* AlZrPd2 (0001) (No. 194): r2SCAN meta-GGA surface energy 1.80 J/m²
* CdPt2Ca2 (001) (No. 71): r2SCAN meta-GGA surface energy 0.89 J/m²
* BaGa2SiTe6 (I422), (100) surface: r2SCAN+rVV10 surface energy 0.28 J/m²
* NiLaSi2 (131) (No. 63), without spin polarization: r2SCAN meta-GGA surface energy 1.26 J/m²